compound	case	functional	principal ¹³C hyperfine value (smallest in size) [MHz]	principal ¹³C hyperfine value (middle in size) [MHz]	principal ¹³C hyperfine value (largest in size) [MHz]	core-polarization part of the isotropic ¹³C hyperfine coupling [MHz]
4H-silicon carbide	Si–Al complex (Si(C)–Al(Si)), 4H polytype, charge 0, spin 1/2, on the quasi-cubic site of C and the quasi-cubic site of Si, about C3v symmetry, nucleus: C with 3 Si at 1.85 to 1.87 Å and 1 Al at 1.93 Å, 3.14 Å from the atom with the most spin, mean of 3 alike	HSE06	16.5	16.7	34.8	-6.23